{"compound": "Sc4TeS5", "space_group": "C2", "method": "DD-RSH-CAM with spin-orbit coupling", "calculated E_gap [eV]": 2.1}
{"compound": "CaLa7Ta7SeO32", "space_group": "P1", "method": "r2SCANh", "calculated E_gap [eV]": 4.2}
{"compound": "YRhO3", "space_group": "Cmcm", "method": "r²SCAN", "calculated E_gap [eV]": 1.4}
{"compound": "Sr3GeO", "space_group": "Pnma", "method": "HSE", "calculated E_gap [eV]": 0.7}